Ag2Al3Ca3MgTl6 (space group #22) by r²SCAN (remark: doubtful: the cell and its end members may not have kept one structure) -> mixing enthalpy with respect to I-4m2 CaMgTl2Al and I-4m2 CaAgTl2Al -1.396 meV per atom